Calculated properties

formula, space group, method, remark, energy relative to the composition-weighted average of LiMgAs and LiMgBi in their F-43m forms [meV per atom]
tetragonal BiMg2Li2As, P-4m2, DFT (LDA), doubtful: it includes the strain energy of another functional's geometry, 29.12